Computed values

- SiZr2 (332) surface (I4/mcm, #140): r2SCAN+rVV10 work function 3.99 eV
- GaNdTe2 (101) surface (Cmcm, #63): r2SCAN+rVV10 work function 3.48 eV
- B2 HfRu (210) surface: r2SCAN+rVV10 work function 3.93 eV
- HfPtSi (013) surface (Pnma, #62): DFT-LDA work function 4.58 eV
- Ir2ZnSi (Fm-3m), (331) surface: r²SCAN work function 4.80 eV
- ZrAu2Cd (Fm-3m), (111) surface: r²SCAN work function 4.42 eV
- Al2Ge2La (10-13) surface (P-3m1, #164): r²SCAN work function 4.04 eV
- C3Ga2Zr5 (01-12) surface (R-3m, #166): GGA-PBEsol work function 3.41 eV